Simulation summary

PET-MAD-S 1.6 (machine-learned potential) predicts that orthorhombic Cd2KF5 [Immm] (remark: without LO-TO splitting) has a highest phonon wavenumber at q = 0 (without LO–TO splitting) of 475 cm-1.
r2SCAN+D3(BJ) predicts that monoclinic C34H28N4 [C2/m] (at 3 GPa) (remark: without LO-TO splitting) has a highest phonon wavenumber at q = 0 (without LO–TO splitting) of 3269 cm-1.